First-principles data

orthorhombic Hf0.5Zr0.5O2 between W(001) electrodes, Hf atom (bonded to 5 O at 2.10 to 2.23 Å, 1 F at 2.17 Å and 1 W at 3.74 Å; bonded to the added F; 2.6 Å into the orthorhombic Hf0.5Zr0.5O2 from the electrode's outer plane that the polarization points towards) at F on O's site (2.1 Å into the orthorhombic Hf0.5Zr0.5O2 from the electrode's outer plane that the polarization points towards) in a stack
functional: PBEsol ΔSCF on r²SCAN geometries
remark: atoms' shifts narrowly missed their lab check; one small model of the interface; a final state screened by an electron from the metal, up to 1 eV under the poorly screened one; the oxide's binding energies are probably too high
difference of the Hf 4f binding energy from that of gaseous HfF4 (the solid's counted from the Fermi level, and the gas's from the vacuum level): -8.68 eV